Q: What does Boltzmann equation in r2SCAN+U give for Sr2Ni(SeO3)3 (space group P-1)?
A: The κ_C/(κ_P + κ_C) at T = 300 K (r2SCAN+U phonon BTE) is 29.45 % and the mean relative phonon linewidth at 300 K (r2SCAN+U) is 4.1 %.

Task: estimate the Boltzmann equation in r2SCAN+U result for γ-WO3.
Answer: κ_C/(κ_P + κ_C) at T = 300 K (r2SCAN+U phonon BTE) 11.01 %, r2SCAN+U anisotropy ratio (max/min) of the lattice thermal conductivity at 300 K 1.87, lattice thermal conductivity κ_l along the lowest-conductivity direction, calculated with r²SCAN+U at 300 K 5.50 W m⁻¹ K⁻¹, mean relative phonon linewidth at 300 K (r2SCAN+U) 1.8 % and average lattice thermal conductivity at 300 K from the Boltzmann transport equation with r2SCAN+U 7.33 W m⁻¹ K⁻¹

Task: estimate the Boltzmann equation in r2SCAN+U result for Na3Mn2SbO6 (space group C2/m).
Answer: κ_C/(κ_P + κ_C) at T = 300 K (r2SCAN+U phonon BTE) 6.06 % and average frequency-normalised phonon broadening at 300 K from r2SCAN+U Boltzmann transport calculations 2.48 %

Task: estimate the Boltzmann equation in r2SCAN+U result for double perovskite Ba2NiMoO6 (space group Fm-3m).
Answer: κ_C/(κ_P + κ_C) at T = 300 K (r2SCAN+U phonon BTE) 4.70 % and average frequency-normalised phonon broadening at 300 K from r2SCAN+U Boltzmann transport calculations 1.49 %